| Crystal | Space group | Case | lab value | Functional | Remark | Result |
|---|---|---|---|---|---|---|
| C15 HfV2 | - | - | - | DFT-PBEsol | - | formation energy 0.04 eV per atom |
| In0.125Ga0.875As/Al0.4375Ga0.5625As on GaAs(001) | - | - | - | HSE06 + spin-orbit coupling | - | electron barrier from the first layer into the second 0.517 eV; hole barrier from the first layer into the second 0.310 eV; computed first layer's gap 1.09 eV; computed second layer's gap 1.92 eV |
| monolayer MoSSe (Se side down) on Ti(10-11) | - | - | - | r²SCAN+rVV10 | the sheet didn't stay whole | unrelaxed work of separation 2.57 J/m²; spacing 1.92 Å; work function of the contact 4.05 eV; change of vacuum level on adding the sheet 1.16 eV |
| CaSnO3/AgNbO3, strained to LaAl0.5Sc0.5O3 (001) | - | - | - | a dielectric-dependent hybrid + spin-orbit coupling | - | hole barrier from the first layer into the second -1.58 eV; computed first layer's gap 5.12 eV; computed second layer's gap 2.25 eV |
| tetragonal AlInAs2 (001) [zincblende (100)]/cubic PbS (100) | - | - | - | r²SCAN+rVV10 | - | work of separation 0.763 J/m²; shortest distance across 2.77 Å; interface dipole 0.480 eV |
| Nb5GaSn3 | P63/mcm | - | - | DFT (r2SCAN) | - | shear modulus 87 GPa; Young's modulus 221 GPa |
| Zn8TeSe2S5 | P-42m | - | - | DFT (r2SCAN) | - | volume 21.4 Å³ per atom |
| Fm-3m RbCl(100) on Pnma Ca2GeO4(101) | - | - | - | r²SCAN+rVV10 | - | work of separation 0.746 J/m²; shortest distance across 2.65 Å; interface dipole 0.439 eV |
| hexagonal Mg (0001)/hexagonal AlN (0001)A | - | - | Mg on AlN: Schottky barrier for electrons 1.64 eV (film, counter-electrode) | r²SCAN+rVV10 with HSE06 band edges | this method failed a lab check: a barrier's change between two metals on one substrate | electron barrier 2.34 eV; hole barrier 3.30 eV |
| V2CoOs | P4/mmm, no. 123 | partner: MgO(001) | - | r²SCAN+rVV10 | - | work of adhesion to MgO(001) by r2SCAN+rVV10 2.45 J/m²; wetting ratio with MgO(001) by r2SCAN+rVV10 0.39 |
| tetragonal Cu2ZnGeS4 (110)/cubic Mg2Sn (110) | - | - | - | r²SCAN+rVV10 | - | work of separation 1.13 J/m²; shortest distance across 2.39 Å; interface dipole 1.32 eV |
| Fm-3m LiCl(100) on Fm-3m SrSe(100) | - | - | - | r²SCAN+rVV10 | - | work of separation 0.304 J/m²; shortest distance across 2.56 Å; interface dipole -0.138 eV |
| LiTa4N3 | R-3m, no. 166 | - | - | DFT (r2SCAN) | - | formation energy -1.00 eV per atom |
| P63/mmc Zn(0001) on P-31m SrSb2O6(11-20) | - | - | - | r²SCAN+rVV10 | this method failed a lab check: work of separation | work of separation 1.33 J/m² |
| Pnma Co2Si(001) on Fm-3m K2Te(111) | - | - | - | r²SCAN+rVV10 | this method failed a lab check: work of separation | work of separation 0.727 J/m² |
| Ni(001) on Al-ended LiAlO2(101) (γ-LiAlO2 structure) | - | - | - | r²SCAN+rVV10 | this method failed a lab check: a work of adhesion's change between two substrates | work of separation 1.75 J/m²; work of adhesion (at most twice the metal's surface energy) 1.75 J/m²; contact angle 113 degrees |
| Fm-3m NaCl(110) on Ibam Ba2ZnAs2(010) | - | - | - | r²SCAN+rVV10 | - | work of separation 0.485 J/m²; shortest distance across 2.83 Å; interface dipole 0.321 eV |
| P63mc ZnO(11-20) on C2/c BiO2(100) | - | - | - | r²SCAN+rVV10 | - | work of separation 1.00 J/m²; shortest distance across 2.06 Å; interface dipole 1.48 eV |
| hexagonal CdS (10-10)/monoclinic Te2O5 (10-1), lattice match 2 | - | - | - | r²SCAN+rVV10 | - | work of separation 0.619 J/m²; shortest distance across 1.64 Å; interface dipole -0.208 eV |
| cubic BaF2 (111)/tetragonal TeO2 (110) heterojunction | - | - | - | r²SCAN+rVV10 with HSE06 band edges | - | valence offset (film less substrate) -2.90 eV; conduction offset (film less substrate) 1.81 eV |
| hexagonal Zn (0001)/orthorhombic AlGaN2 (010) [wurtzite (10-10)] | - | - | - | r²SCAN+rVV10 with HSE06 band edges | this method failed a lab check: a barrier's change between two metals on one substrate | electron barrier 2.01 eV; hole barrier 2.38 eV |
| V (110)–CaF2 (110) interface | - | - | - | r²SCAN+rVV10 | this method failed a lab check: a work of adhesion's change between two substrates | work of separation 0.760 J/m²; work of adhesion (at most twice the metal's surface energy) 0.756 J/m²; contact angle 138 degrees |
| rhombohedral NaErS2 (10-14)/tetragonal AlGaAs2 (001) [zincblende (100)] | - | - | - | r²SCAN+rVV10 | - | work of separation 0.836 J/m²; shortest distance across 2.47 Å; interface dipole -1.32 eV |
| β-Al0.25In0.25Ga1.5O3/β-Al0.5In0.5GaO3 on β-Al0.25In0.25Ga1.5O3(−201) | - | - | - | a dielectric-dependent hybrid + spin-orbit coupling | - | electron barrier from the first layer into the second 0.0564 eV; computed first layer's gap 4.95 eV; computed second layer's gap 4.75 eV |
| KTaO3 | Fd-3m | - | KTaO3 (cubic perovskite, Pm-3m): density 7.022 g/cm³ (calculated from crystal structure) | DFT (r2SCAN) | - | density 6.02 g/cm³; energy above competing phases 47 meV/atom; cohesive energy 6.35 eV/atom |
| V (110)–corundum-structured Al2O3 (0001) interface | - | - | - | r²SCAN+rVV10 with HSE06 band edges | - | electron barrier 3.89 eV |
| Fe8Co7B2 | P4/mbm, no. 127 | - | - | DFT (r2SCAN) | - | magnetic moment 2.06 μB per atom |
| orthorhombic TiSi (210)/hexagonal ZnO (10-10) | - | - | - | r²SCAN+rVV10 | - | shortest distance across 1.77 Å; interface dipole -0.0500 eV |
| Ba3TiO5 | I4/mcm, no. 140 | - | - | DFT (r2SCAN) | - | magnetic moment 0.00 μB per atom |
| ReZr gate electrode on a-SiO2 | - | - | - | DFT (r2SCAN) | a learned potential made the glass | effective work function 3.65 eV; work function of the parted electrode 3.17 eV; unrelaxed work of separation 2.84 J/m² |
| face-centered cubic Al (111)/cubic YbHg (110) | - | - | - | r²SCAN+rVV10 | - | work of separation 1.75 J/m²; shortest distance across 2.72 Å; contact potential 0.687 eV |
| CaZrO3/NaSbO3, strained to SrTiO3 (001) | - | - | - | a dielectric-dependent hybrid + spin-orbit coupling | - | hole barrier from the first layer into the second 0.489 eV; computed first layer's gap 6.23 eV; computed second layer's gap 3.31 eV |